{"compound": "AlBr adsorbed on Mo(110)", "method": "optB88-vdW//rev-vdW-DF2", "remark": "the same calculation in rev-vdW-DF2 missed its lab check; some starts fell apart, so it may be short-lived", "energy of adsorption (negative = exothermic) [eV]": -2.69, "formation energy referenced to solid Al and gas-phase HBr and H2 [eV]": -2.50}
{"compound": "gas-phase dissociation BH2(OtBu) → BH2 + OtBu", "method": "r2SCAN-D4//ωB97X-D3(BJ)", "remark": "not checked against measurements", "BDE at 0 K [eV]": 5.71}
{"compound": "initially bare anatase TiO2(101), after adsorbing 1.7 HCl per nm²", "system": "reaction HCl(g) → HCl(surface, split or whole), 1.16 nm² cell", "method": "HSE06//r2SCAN+rVV10", "remark": "not checked against measurements", "average reaction energy from zero to this coverage [eV]": -0.93, "mean energy change of the reaction on going from 0.9 nm⁻² to this coverage [eV]": -1.07}
{"compound": "restructured clean β-Ga2O3(010) after O-to-F exchange of 2.9 O nm⁻² at 2 F per O removed", "system": "reaction O(surface) + 2 HF(g) → 2 F(surface) + H2O(g), surface area of 1.37 nm² per cell", "method": "RPBE//r2SCAN+rVV10", "remark": "not checked against measurements; a rebuilt layer, which a real surface needn't reach", "average reaction energy from zero to this coverage [eV]": -1.10, "mean energy change of the reaction on going from 0.7 nm⁻² to this coverage [eV]": -0.92}
{"compound": "an isolated pair of neutral Zn and Sr atoms", "system": "lowest electronic state found, head-on collision, by centre-of-mass energy", "method": "scalar-relativistic ωB97M-V", "remark": "not checked against measurements", "minimum internuclear distance at a collision energy of 1000 eV [Å]": 0.606, "minimum internuclear distance at a collision energy of 3000 eV [Å]": 0.4215}
{"compound": "monoclinic HfO2", "system": "Vac_O-Vac_O pair, charge -3, spin 1/2, on the O site with 4 Hf at a mean 2.20 Å and the O site with 4 Hf at a mean 2.20 Å, about Ci symmetry, nucleus: O with 4 Hf at 2.12 to 2.28 Å, 2.28 Å from the atom with the most spin, mean of 2 alike", "method": "HSE", "principal component of A(¹⁷O) with the smallest absolute value [MHz]": -1.59, "oxygen-17 hyperfine interaction tensor eigenvalue with the middle absolute value [MHz]": -2.00, "¹⁷O A-tensor eigenvalue of largest magnitude [MHz]": -7.75, "core correction A1c to the ¹⁷O Fermi-contact hyperfine coupling [MHz]": 0.94}
{"compound": "N2OSi2", "space_group": "Cmc2_1", "system": "Sn_Si center, charge -1, spin 1/2, about C1 symmetry, nucleus: O with 1 Si at 1.62 Å and 1 Sn at 2.02 Å, 2.02 Å from the atom with the most spin", "method": "HSE", "remark": "this charge is never the stable one", "isotropic ¹⁷O hyperfine constant A_iso [MHz]": -137, "electron–nuclear dipolar coupling constant T for ¹⁷O (A∥ = A_iso + 2T) [MHz]": -30.2, "¹⁷O quadrupolar coupling constant CQ [MHz]": 3.73, "η": 0.37, "∫(ρ↑ − ρ↓) dV over the atom's Voronoi cell [electrons]": 0.192, "integrated s spin density inside the atomic PAW sphere [electrons]": 0.016}
{"compound": "a-In–Ga–Zn–O with cation ratio In:Ga:Zn = 2:2:1", "system": "Zn atom (bonded to 4 O at 1.89 to 2.12 Å), melt-quench model no. 2, without defects", "method": "r²SCAN", "remark": "such values missed their lab check; a learned potential made the glass; the sign means little, as η is near 1", "⁶⁷Zn NMR quadrupolar coupling parameter C_Q [MHz]": -19.5, "quadrupole asymmetry parameter η": 0.94}
{"compound": "SiCl2I2* → SiCl2I* + I* on Si-terminated TiSi(210) (b < c < a)", "method": "rev-vdW-DF2", "remark": "this method missed its lab check; an adsorbate has partly split; the barrier may be too low, as DFT didn't follow the whole path; it probably has a faster way to split", "energy barrier for the surface reaction from the adsorbed initial state [eV]": 0.05}
{"compound": "CO adsorbed on the clean, buckled-dimer Si(100)-p(2×2) surface", "system": "undissociated, 0.85 molecules/nm²", "method": "RPA@PBEsol//r2SCAN+rVV10", "remark": "the same calculation in CCSD(T)-corrected RPA+rSE missed its lab check", "adsorption energy, defined as E(adsorbate/surface) − E(surface) − E(free adsorbate) [eV]": -0.48}
{"compound": "CsCl-type LaMg", "system": "r2SCAN-relaxed structure", "method": "LAK", "areal ballistic conductance for transport normal to the (001) plane [×10¹⁵ S/m²]": 0.405, "areal ballistic conductance for transport normal to the (110) plane [×10¹⁵ S/m²]": 0.473, "areal ballistic conductance for transport normal to the (111) plane [×10¹⁵ S/m²]": 0.502}
{"compound": "amorphous In-Ga-Zn oxide (In:Ga:Zn = 4:2:3)", "system": "O atom (bonded to 2 In, 2 Ga and 1 Zn at 1.83 to 2.57 Å), defect-free, quenched sample 5", "method": "HSE06 on r2SCAN geometries", "remark": "such values missed their lab check; a learned potential made the glass", "electric quadrupole coupling constant C_Q of the O-17 nucleus [MHz]": -2.58}
{"compound": "P at the Ir(111)/α-quartz SiO2(0001) coincidence interface with O-terminated SiO2", "system": "one solute atom per 0.83 nm², with SiO2 strained -0.4% and -0.4% to fit a 13:4 surface-cell match at 13.9° rotation", "method": "r²SCAN", "remark": "this method missed its lab check; an idealized interface, with no sites tried inside the SiO2; the partner has distorted; the fracture surfaces are metastable; the bare oxygen-rich face may have a lower form", "change in Griffith work of interfacial separation per solute atom (Rice-Wang, negative if embrittling), solute on the iridium fracture surface [eV]": 0.33, "segregation-induced change in ideal work of fracture per unit area, solute ending up on the Ir fracture surface [J m⁻²]": 0.06}
{"compound": "gas-phase reaction AsH2(tBu) + NH3 → AsH2(NH2) + isobutane", "method": "r2SCAN-D4//PBE0-D3(BJ)", "remark": "not checked against measurements", "ΔH(298 K) of reaction [kJ/mol]": 14.7}
{"compound": "TiSi2", "space_group": "Fddd", "system": "Co migration by the vacancy mechanism, on Ti's site, paired with a vacancy of Ti, axes a < b < c", "method": "optB86b-vdW on r2SCAN geometries", "remark": "not checked against measurements; a structure wasn't relaxed in its final electronic state", "binding energy of the solute–vacancy pair (positive values mean binding) [eV]": 0.43}
{"compound": "layered hexagonal (held flat) Al0.67Sc0.33N with P on 8.33% of the anion sites", "system": "zero stress, one Al32Sc16P4N44 special quasirandom structure (SQS)", "method": "r2SCAN+rVV10", "remark": "not checked against measurements", "a [Å]": 3.475, "unit-cell dimension along the c axis [Å]": 4.427}
{"compound": "gas-phase reaction TiCl3(NHEt) → TiCl3 + NHEt", "method": "a collision-limit estimate on ωB97M-V//PBE0-D3(BJ)", "remark": "not checked against measurements; unsure, as CCSD(T) disagrees", "upper bound on log10(k∞/s⁻¹) at 200 °C": -14.0, "upper bound on log10(k∞/s⁻¹) at 300 °C": -8.3, "upper bound on log10(k∞/s⁻¹) at 400 °C": -4.2}
{"compound": "alpha-Al2O3", "space_group": "R-3c", "system": "Ge on Al's site next to a vacancy of O, charge 0, spin 1/2, about C1 symmetry, nucleus: O with 3 Al at 1.82 to 1.93 Å and 1 Ge at 2.05 Å, 2.05 Å from the atom with the most spin", "method": "HSE", "site-projected net spin of p character (PAW sphere) [electrons]": 0.056}
{"compound": "InGaZnO4", "space_group": "P2/m", "system": "Al on Zn's site next to a vacancy of O, with its cations ordered, on the O site with 3 In + 1 Zn neighbours at a mean 2.12 Å, net spin 0 μB at charge +3 and 1 μB at charge +2", "method": "DD-r2SCAN", "remark": "one charge is never the lowest (negative U); the pair isn't bound at some charges; such barriers missed their lab check, and real ones can be far lower", "ΔEb for hole capture, q = +2 (classical, from potential energy curves along the configuration coordinate) [eV]": 1.01}
{"compound": "amorphous In-Ga-Zn oxide (In:Ga:Zn = 2:1:1)", "system": "O atom (bonded to 2 In, 1 Ga and 1 Zn; 3.25 Å from the defect) at an O vacancy holding one H (charge -1; as H on metal; the missing O was bonded to 3 In and 1 Zn; nearest metals Ga at 1.6 Å, In at 1.7 Å, In at 2.4 Å, Zn at 3.0 Å and In at 3.6 Å)", "method": "LAK on r2SCAN geometries", "remark": "such values missed their lab check; a learned potential made the glass; metals trap two of the electrons, and in HSE06 such forms are almost never as stable as charge +1", "electric quadrupole coupling constant C_Q of the O-17 nucleus [MHz]": -3.54}
{"compound": "a 4-atom Sb cluster on Ta(110)", "system": "unreacted with the surface", "method": "GGA-PBEsol", "remark": "the same calculation in r2SCAN+rVV10 missed its lab check; a much lower form may have been missed", "energy of the heaped or upright form less the flat-lying form [eV]": 4.65}
{"compound": "free pair of neutral beryllium and potassium atoms", "system": "classical trajectories on the repulsive branch of the lowest potential curve found, at the stated c.m. energy", "method": "scalar-relativistic r2SCAN", "remark": "not checked against measurements", "momentum-transfer cross section at 100 eV [Å²]": 2.00, "momentum-transfer cross section at 300 eV [Å²]": 0.917, "momentum-transfer cross section at 1000 eV [Å²]": 0.348, "momentum-transfer cross section at 3000 eV [Å²]": 0.123}
{"compound": "intrinsic stacking fault on (111) in a random diamond-cubic Si0.5Ge0.5 alloy", "system": "segregation-free", "method": "PBEsol on r2SCAN geometries", "remark": "the same calculation in r2SCAN missed its lab check", "stacking fault energy [mJ/m²]": 47.1}
{"compound": "Ru interstitial in a-Hf2Si2O5N2", "system": "charge q = -1, EF − E_VBM = Eg/2, mean of the per-cell minimum-energy sites", "method": "r2SCAN+rVV10 on r2SCAN geometries", "remark": "not checked against measurements; a learned potential made the glass", "incorporation energy with respect to bulk Ru [eV]": 3.28, "incorporation energy relative to an isolated Ru atom [eV]": -3.39}